Simulation summary

rhombohedral KDyS₂(101̄1)/monoclinic As₂Te₃(001) | r²SCAN+rVV10 with HSE06 band edges (remark: 4f levels left out) | valence band step from As₂Te₃ to KDyS₂ -1.25 eV | conduction band step from As₂Te₃ to KDyS₂ 1.25 eV
Ni₂Si(101)/TiN(001) interface | r²SCAN+rVV10 | reversible work per unit area to separate the interface into two free surfaces 2.05 J/m^2 | work of adhesion (lesser of the work of separation and twice the metal surface energy) 2.05 J/m^2 | Young contact angle θ_Y 81 deg | film–substrate separation 1.91 Å
tetragonal LaOF(100)/tetragonal ZnSnP₂(110) | r²SCAN+rVV10 with HSE06 band edges | valence band step from ZnSnP₂ to LaOF -2.95 eV | conduction band step from ZnSnP₂ to LaOF 1.73 eV
rhombohedral KPrS₂(0001)/tetragonal Bi₂O₂Te(112) junction | r²SCAN+rVV10 | work per unit area to separate the interface into two free surfaces 0.58 J/m^2 | smallest cross-interface atomic separation 2.57 Å | interface dipole barrier -2.58 eV
a-Al₂O₃/crystalline Ir₃Hf interface | r²SCAN with HSE06 band edges (remark: a learned potential made the glass; doubtful) | φ_Bp 3.835 eV
a-Sc₀.₆Si₀.₄O₁.₇/4H-SiC stack | r2SCAN meta-GGA (remark: a learned potential made the glass) | volumetric mass density of the gate dielectric 2.991 g/cm3 | optical permittivity of the dielectric 3.143
V(110) on LaScO3(001) (orthorhombic perovskite structure) | r²SCAN+rVV10 | film–substrate separation 1.31 Å
amorphous Sr0.6Zn0.4O1 on monolayer MoSe2 | r2SCAN meta-GGA (remark: a learned potential made the glass; this method failed its lab check) | volumetric mass density of the gate dielectric 4.714 g/cm3 | optical permittivity of the dielectric 3.504
AuCu₃/O-terminated diamond(100) interface | r2SCAN meta-GGA | interfacial energy per unit area (γ_int) -0.79 J/m^2
HfSi₂(111)/Al(001) interface | r²SCAN+rVV10 | reversible work per unit area to separate the interface into two free surfaces 1.91 J/m^2 | work of adhesion (lesser of the work of separation and twice the metal surface energy) 1.91 J/m^2 | Young contact angle θ_Y 53 deg | film–substrate separation 1.79 Å
P-3m1 Mg3Sb2(0001) on F-43m CdTe(111)B | r²SCAN+rVV10 with HSE06 band edges | valence band step from CdTe to Mg₃Sb₂ 0.67 eV | conduction band step from CdTe to Mg₃Sb₂ -0.11 eV
hexagonal MoC(112̄0)/rhombohedral Ga₇Te₁₀(011̄2) junction | r²SCAN+rVV10 (remark: this method failed a lab check: work of separation) | work per unit area to separate the interface into two free surfaces 1.77 J/m^2
F-43m ScPdSb(110) on Pnma La2TiO5(001) | r²SCAN+rVV10 | work per unit area to separate the interface into two free surfaces 1.42 J/m^2 | smallest cross-interface atomic separation 2.01 Å | interface dipole barrier 1.86 eV
Pb/CdZnTe₂(001) interface | r²SCAN with HSE06 band edges (remark: this method failed a lab check: a barrier's change between two contacts on one III–V crystal; this method failed a lab check: a barrier's change between two nitrides or other such compounds on Si or Ge) | φ_Bn 0.67 eV | φ_Bp 0.81 eV
hexagonal Ho(101̄0)/monoclinic LuNbO₄(010) junction | r²SCAN+rVV10 | smallest cross-interface atomic separation 2.25 Å | interface dipole barrier -0.52 eV
TiPt₃/4H-SiC(0001) interface | r2SCAN meta-GGA | interfacial energy per unit area (γ_int) 1.01 J/m^2